Calculated properties

When WIr2Ga in P4/mmm is calculated with vdW-DF3-opt1 (remark: doubtful: it includes the strain energy of another functional's geometry), the formation energy from the elements is -0.37 eV per atom.
When rhombohedral Be1 Cd4 S1 Te4 in R3m is calculated with GW (G0W0@r²SCAN), the theoretical bandgap is 1.39 eV.